Simulation summary

r²SCAN run on hexagonal Zr3Co3GaGe2 [P-62m] finished: bulk modulus = 147 GPa
r²SCAN run on tetragonal Li4SrLa3V6O18 [P4/mmm] finished: bulk modulus = 185 GPa
r²SCAN run on monoclinic Fe5Ta3O15 [C2/c] finished: bulk modulus = 144 GPa
r²SCAN run on hexagonal Mn5Ge3 [P63/mcm] finished: bulk modulus = 104 GPa
r²SCAN run on tetragonal NaTa2Se [P4/nmm], spin polarization neglected finished: bulk modulus = 56 GPa
r²SCAN run on tetragonal ZrIr2Pt [P4/mmm] finished: bulk modulus = 276 GPa
r²SCAN run on Ba6AuScHf4O18 [Immm] finished: bulk modulus = 158 GPa
r²SCAN run on Fe9Al13Ge2 [C2/m] finished: bulk modulus = 123 GPa